DFT results

CoRh₂Te₂Se₂ (space group Imma) / PET-OMAD-S (machine-learned potential) / Voigt–Reuss–Hill shear modulus 28.65 GPa / Hill-averaged Young's modulus 79.42 GPa / isotropic Poisson ratio (VRH) 0.386 / longitudinal wave velocity of the polycrystalline aggregate 4.389 km/s / aggregate shear-wave velocity VS 1.891 km/s / θD from elastic constants 234.1 K
CrRh₂Te₄ (space group C2/m), -3% biaxial strain in the (100) plane / BEEF-vdW / near-Fermi-level density of states (DOS, window half-width ≈ 0.2 eV) 0.650 states/eV per atom / degree of spin polarisation around EF -5.00 % / max. atomic spin moment ms 2.628 Bohr magnetons